Simulation summary

compound  space group  system  functional  energy above the competing-phase mixture (RPBE) [meV/atom]
InLi$_4$  R$\bar{3}$m  compare: mixture  RPBE against the same mixture  2
RbLuHfO4  Pmc21  compare: mixture  RPBE against the same mixture  49
In$_2$LiRu  Fm$\bar{3}$m  compare: mixture  RPBE against the same mixture  64
LiLu5Ti2O12  P21/c  compare: mixture  RPBE against the same mixture  70
SrCuSb  P63/mmc  compare: mixture  RPBE against the same mixture  -65
F$_4$Na$_5$O$_2$Sc  P$\bar{3}$m1  compare: mixture  RPBE against the same mixture  11
BaGe$_6$  R$\bar{3}$c  compare: mixture  RPBE against the same mixture  119
CsCo2As2  I4/mmm  compare: mixture  RPBE against the same mixture  -64